Calculated properties

Crystal	Method	Remark	Result
gas-phase oxidative addition RhCp(CO) + HF → RhHCpF(CO)	ωB97M-V//ωB97X-D3(BJ)	this method missed its lab check on transition metals' reaction enthalpies	reaction enthalpy at 298 K -66.4 kJ/mol; Gibbs energy of reaction at 100 °C and 1 bar -12.1 kJ/mol; Gibbs energy of reaction at 200 °C and 1 bar 2.7 kJ/mol; Gibbs energy of reaction at 300 °C and 1 bar 17.5 kJ/mol; Gibbs energy of reaction at 400 °C and 1 bar 32.3 kJ/mol
gas-phase formation of SiBr2(OCH3)2 and HBr from SiBr3OCH3 and CH3OH by protonolysis	ωB97M-V//ωB97X-D3(BJ)	-	reaction enthalpy at 298 K -36.4 kJ/mol; Gibbs energy of reaction at 100 °C and 1 bar -26.7 kJ/mol; Gibbs energy of reaction at 200 °C and 1 bar -23.9 kJ/mol; Gibbs energy of reaction at 300 °C and 1 bar -21.1 kJ/mol; Gibbs energy of reaction at 400 °C and 1 bar -18.4 kJ/mol
vapor-phase ligand metathesis of WOCl4 with GeH4 giving WH(O)Cl3 and GeH3Cl	CCSD(T)//ωB97X-D3(BJ)	not checked against measurements	reaction enthalpy at 298 K 12.4 kJ/mol
vapor-phase ligand metathesis of Si(CH3)4 with GeH4 giving SiH(CH3)3 and GeH3CH3	PBE0-D3(BJ)//ωB97X-D3(BJ)	not checked against measurements	reaction enthalpy at 298 K 18.8 kJ/mol